Simulation summary

According to RPBE on r2SCAN geometries, Be diffusion via vacancies in Al3Ni2 [P-3m1, no. 164] (Al-site species + V_Al pair, chemical-potential range cut off by elemental precipitation or spontaneous vacancies, stability against other compounds not imposed) (remark: the same calculation in r2SCAN missed its lab check; an upper bound; diffusion in real samples may be far faster) has a Q with thermal equilibrium vacancies (Ni-rich limit) of 2.77 eV and a Q with thermal equilibrium vacancies (Al-rich limit) of 3.76 eV.
According to PBEsol on r2SCAN geometries, Pt migration by the vacancy mechanism in TiSi [Pnma] (on Si's site, paired with a vacancy of Si, axes b < c < a, rich limits set by the pure elements or spontaneous vacancies, ignoring other compounds) (remark: the same calculation in r2SCAN missed its lab check; an upper bound; diffusion in real samples may be far faster) has a Q with thermal equilibrium vacancies (Ti-rich limit) of 4.10 eV and a Q with thermal equilibrium vacancies (Si-rich limit) of 5.81 eV.
According to PBEsol on r2SCAN geometries, Ir diffusion via vacancies in nickel monoaluminide [Pm-3m, no. 221] (Ni-site species + V_Ni pair, chemical-potential range cut off by elemental precipitation or spontaneous vacancies, stability against other compounds not imposed) (remark: the same calculation in r2SCAN missed its lab check; diffusion in real samples may be far faster) has a Q with thermal equilibrium vacancies (Ni-rich limit) of 4.42 eV and a Q with thermal equilibrium vacancies (Al-rich limit) of 3.30 eV.
At the RPBE on r2SCAN geometries level, Fe migration by the vacancy mechanism in TaN [P-6m2] (on N's site, paired with a vacancy of N, rich limits set by the pure elements or spontaneous vacancies, ignoring other compounds) (remark: the same calculation in r2SCAN missed its lab check; may not be converged with the cell's size; a lower path may be missing; diffusion in real samples may be far faster) shows a Q with thermal equilibrium vacancies (Ta-rich limit) of 3.62 eV and a Q with thermal equilibrium vacancies (N-rich limit) of 5.51 eV.
At the optB86b-vdW on r2SCAN geometries level, Nb diffusion via vacancies in tungsten [Pm-3n, no. 223] (on the W sublattice, in a pair with one W vacancy) (remark: the same calculation in r2SCAN missed its lab check on differences between solutes) shows an activation energy of diffusion with equilibrium vacancies of 6.47 eV and an activation energy for diffusion with a frozen-in vacancy concentration of 2.86 eV.
At the r2SCAN level, Y migration by the vacancy mechanism in Hf [P63/mmc] (on Hf's site, paired with a vacancy of Hf) (remark: this method missed its lab check on differences between solutes) shows an activation energy of diffusion with equilibrium vacancies of 3.41 eV and an activation energy for diffusion with a frozen-in vacancy concentration of 0.89 eV.
At the optB86b-vdW on r2SCAN geometries level, Bi diffusion via vacancies in Al3Ru2 [I4/mmm, no. 139] (starting pair Bi_Ru–V_Ru, lowest pair with Bi at Al's site, elemental or spontaneous-vacancy rich limits, no competing compounds) (remark: the same calculation in r2SCAN missed its lab check; an upper bound; diffusion in real samples may be far faster) shows a Q with thermal equilibrium vacancies (Ru-rich limit) of 5.09 eV and a Q with thermal equilibrium vacancies (Al-rich limit) of 3.42 eV.
According to PBEsol on r2SCAN geometries, Li diffusion via vacancies in dimolybdenum carbide [Pbcn, no. 60] (replacing molybdenum, paired with a molybdenum vacancy, axes a < c < b, rich limits from the pure elements or spontaneous vacancy formation, competing compounds not considered) (remark: the same calculation in r2SCAN missed its lab check; diffusion in real samples may be far faster) has a Q with thermal equilibrium vacancies (Mo-rich limit) of 5.63 eV and a Q with thermal equilibrium vacancies (C-rich limit) of 5.33 eV.